Task: estimate the PBEsol result for Cu$_2$Ga in #164.
Answer: incompressibility 141 GPa

Q: What does SevenNet-0 (machine-learned potential) give for HfPdZr$_2$ in #123?
A: The incompressibility is 128 GPa.

Q: What does PBEsol give for CuZn2AlS4 in I-42m?
A: The incompressibility is 84 GPa.

Task: estimate the PBEsol result for CaCd$_3$La$_2$ in #123.
Answer: incompressibility 43 GPa

Q: What does PBEsol give for Rh4NiAu in P4/mmm?
A: The incompressibility is 252 GPa.

Task: estimate the PET-OMAD-S+D3(BJ) (machine-learned potential) result for BeCdHgSe$_3$ in #8.
Answer: incompressibility 62 GPa

Q: What does PBEsol give for In$_2$LaZn in #123?
A: The incompressibility is 60 GPa.

Q: What does PBEsol give for Ge11C in P3m1?
A: The incompressibility is 75 GPa.

Task: estimate the PET-MAD-S 1.6+D3(BJ) (machine-learned potential) result for Al$_2$At$_2$SeTe in #2.
Answer: incompressibility 16 GPa

Q: What does PBEsol give for In6AsSb5 in P3m1?
A: The incompressibility is 44 GPa.

Task: estimate the LDA result for Cu$_2$TaTi in #225.
Answer: incompressibility 189 GPa

Q: What does SevenNet-l3i5 (machine-learned potential) give for CN$_3$Nb$_3$Ti in #221?
A: The incompressibility is 299 GPa.

Task: estimate the rVV10 result for HfInPd$_2$ in #225.
Answer: incompressibility 142 GPa

Q: What does PBEsol give for CdPbS$_4$Sr$_2$ in #10?
A: The incompressibility is 60 GPa.

Task: estimate the PBEsol result for C$_2$SiTi in #186.
Answer: incompressibility 187 GPa

Q: What does PBEsol give for CuHfNiSi$_2$ in #119?
A: The incompressibility is 178 GPa.

Task: estimate the PBEsol result for Cu$_3$GeMg$_3$ in #166.
Answer: incompressibility 72 GPa

Task: estimate the PBEsol result for Mn$_2$SnTe$_4$ in #65 (remark: not the ground state).
Answer: incompressibility 45 GPa

Q: What does HSE06+D3(BJ) give for AlB$_2$N$_2$P in #156?
A: The incompressibility is 101 GPa.

Q: What does PBEsol give for AuPtRuV in #47?
A: The incompressibility is 255 GPa.

Task: estimate the PET-OMAD-S (machine-learned potential) result for AgMg$_2$Ni in #225.
Answer: incompressibility 80 GPa

Q: What does PET-OMAD-S (machine-learned potential) give for Cd$_4$HgSeTe$_4$ in #119?
A: The incompressibility is 42 GPa.

Q: What does PBEsol give for AlCaIr$_2$Zr in #119?
A: The incompressibility is 128 GPa.

Task: estimate the PET-OMat-S (machine-learned potential) result for Ti3Co2IrAl6 in Cmmm.
Answer: incompressibility 134 GPa

Task: estimate the HSE06 result for GeNTi$_2$ in #166.
Answer: incompressibility 179 GPa

Q: What does PET-OMat-S (machine-learned potential) give for MgZrIrMn in F-43m?
A: The incompressibility is 117 GPa.

Q: What does HSE06 give for Al$_2$OTi$_6$ in #225?
A: The incompressibility is 148 GPa.

Q: What does PBEsol give for Au2In5Sn3 in P1?
A: The incompressibility is 60 GPa.

Task: estimate the PBEsol result for La3AuGa2 in P4/mmm.
Answer: incompressibility 62 GPa

Task: estimate the r²SCAN result for beta-Ga2O3 in C2/m.
Answer: incompressibility 184 GPa
Experiment gives it a bulk modulus of 185 GPa (β, single crystal).

Task: estimate the PBEsol result for Al$_2$Mo$_3$W$_3$ in #155.
Answer: incompressibility 254 GPa

Task: estimate the PBEsol result for NbPt in P2/m.
Answer: incompressibility 254 GPa